Computed values

* MgBeSn2P4 (space group I-4): HSE06 with spin-orbit coupling where it matters, at 300 K density-of-states mass of the holes in HSE06 0.65 mₑ
* orthorhombic BeCd$_{3}$S$_{4}$ (space group Pmn2$_{1}$), carriers: holes: HSE06 with spin-orbit coupling where it matters, at 300 K density-of-states mass of the holes in HSE06 0.95 mₑ
* monoclinic Ga$_{2}$BaAs$_{2}$ (space group P2$_{1}$/c): HSE06 with spin-orbit coupling where it matters, at 300 K density-of-states mass of the holes in HSE06 1.50 mₑ
* tetragonal ordered Mg$_{0.5}$Cd$_{0.5}$SnAs$_{2}$ (space group I-4): HSE06 with spin-orbit coupling where it matters, at 300 K density-of-states mass of the holes in HSE06 0.45 mₑ
* tetragonal InZn$_{2}$AgTe$_{4}$ (space group I-42m): HSE06 with spin-orbit coupling where it matters, at 300 K density-of-states mass of the holes in HSE06 0.40 mₑ
* tetragonal ordered In$_{0.5}$Al$_{0.5}$P (space group P-4m2): HSE06 with spin-orbit coupling where it matters, at 300 K density-of-states mass of the holes in HSE06 0.59 mₑ
* BaLaCuSe3 (space group Pnma): HSE06 with spin-orbit coupling where it matters, at 300 K density-of-states mass of the holes in HSE06 1.09 mₑ
* tetragonal ordered Mg$_{0.4}$Cd$_{0.6}$Se (space group I-4m2): HSE06 with spin-orbit coupling where it matters, at 300 K density-of-states mass of the holes in HSE06 0.88 mₑ
* orthorhombic TaTlS$_{3}$ (space group Pnma): HSE06 with spin-orbit coupling where it matters, at 300 K density-of-states mass of the holes in HSE06 1.37 mₑ
* DyAgTe2 (space group P-421m): HSE06 with spin-orbit coupling where it matters, at 300 K (remark: without spin-orbit coupling) density-of-states mass of the holes in HSE06 0.40 mₑ
* sulvanite-type TaCu$_{3}$Se$_{4}$: HSE06 with spin-orbit coupling where it matters, at 300 K density-of-states mass of the holes in HSE06 1.18 mₑ
* orthorhombic Cu$_{3}$PS$_{4}$ (space group Pmn2$_{1}$), carriers: holes: HSE06 with spin-orbit coupling where it matters, at 300 K density-of-states mass of the holes in HSE06 1.39 mₑ